Simulation summary

Task: estimate the GGA-PBEsol result for the neutral rhodium vacancy in RhAl3 intermetallic [Pm-3m] (32-atom cell, Rh-rich growth conditions).
Answer: formation energy 2.56 eV